{"formula": "InP", "case": "Co at the In position, in its lowest form at each charge", "xc": "HSE06", "isotropic elastic dipole in charge state -1 with the Fermi level at the VBM (positive for lattice expansion) [eV]": -6.0}